Calculated properties

LaGeNO2 [Pmma] by r²SCAN → mass density 7.448 g/cm3, mean nearest-neighbour distance 2.054 Å, unit cell dimension a 5.485 Å, cell parameter along the b axis 3.816 Å, unit cell dimension c 5.487 Å, avg. NN distance at the Ge site (6 neighbors) 1.935 Å
PbSi4Ge5 [Cm] by GGA-PBEsol → avg. NN distance at the Pb site (4 neighbors) 2.652 Å